Computed values

formula	symmetry	measured	theory	remark	ΔE$_{f}$ [eV atom⁻¹]
Zn$_{2}$GeO$_{4}$ (zinc orthogermanate)	No. 121	-	HSE06 hybrid DFT	doubtful: it includes the strain energy of another functional's geometry	-1.65
sulvanite-type copper vanadium telluride	-	-	r2SCAN meta-GGA	-	-0.31
Al1 Zn1	No. 141	-	SCAN	doubtful: it includes the strain energy of another functional's geometry	0.01
Ta$_{2}$N (tantalum heminitride)	No. 194	Ta2N (phase not stated): formation enthalpy = -270.9 kJ/mol (298 K)	DFT (PBEsol)	-	-0.80
Al4 O8 Ti1	No. 12	-	SevenNet-0 (machine-learned potential)	-	-3.05
Al1 Na1 Se2	No. 166	-	SCAN	-	-1.16
Cu2 Hf1 Zr3	No. 99	-	vdW-DF3-opt1	-	-0.16
H6 Na1 Rb2 Rh1	No. 164	-	HSE06 hybrid DFT	-	-0.41
Ba1 O6 Pb2 Sr1	No. 44	-	DFT-LDA	doubtful: it includes the strain energy of another functional's geometry	-2.04
Cu1 In2	No. 129	-	HSE06 hybrid DFT	doubtful: it includes the strain energy of another functional's geometry	0.03
YGeTe3	P-31m	-	HSE06+D3(BJ)	-	-0.88
PtGeSTe	C2/m	-	DFT (PBEsol)	-	-0.15
Ag1 As1 Sr2	No. 166	-	PBEsol+D3(BJ)	-	-0.59
CuPt	P4/nmm	-	DFT (PBEsol)	-	-0.09
TaP2	P6/mmm	-	RPA@r2SCAN	doubtful: it includes the strain energy of another functional's geometry	0.29
As1 Pb4 Sb3 Sr2	No. 8	-	HSE06 hybrid DFT	-	-0.53
Ag2 Cl3 Cs1	No. 71	-	MS1	-	-1.00
A15 V$_{3}$Au	-	-	r2SCAN+SOC	-	-0.11
Ag2GeSTe2	Cmc21	-	SCAN+rVV10	doubtful: it includes the strain energy of another functional's geometry	-0.08
B2 strontium monotelluride	-	-	PET-MAD-S 1.6 (machine-learned potential)	-	-1.81
Au1 Cd1 Cu1 Sn1 Te4	No. 82	-	PET-OMAD-S (machine-learned potential)	-	-0.12
V2CSb	P63/mmc	-	DFT (PBEsol)	-	-0.38
Hf1 Zr2	No. 189	-	PET-OMat-S (machine-learned potential)	-	0.00
NbC	Cmcm	NbC (Fm-3m): formation enthalpy = -138 kJ/mol (298 K)	r2SCAN meta-GGA	-	-0.33
Ba2SrAl2As4	C2/m	-	r2SCAN+D3(BJ)-ATM	-	-1.16
C3 Ge1 Si5 Sn1	No. 8	-	OFR2	-	0.18
Rb2PdH6	Fm-3m	-	MACE-MPA-0 (machine-learned potential)	-	-0.28
Cu1 Hf2 Rh1	No. 123	-	HSE06 hybrid DFT	doubtful: it includes the strain energy of another functional's geometry	-0.53
WNi8	I4/mmm	-	DFT (PBEsol)	-	-0.08
TaW2N3	P63mc	-	SCAN	doubtful: it includes the strain energy of another functional's geometry	-0.27
Ca1 Rh1 Sn3	No. 107	-	PET-OMAD-S (machine-learned potential)	-	-0.52
As4 Hf3 Y4 Zr1	No. 12	-	PET-OMat-S (machine-learned potential)	-	-0.95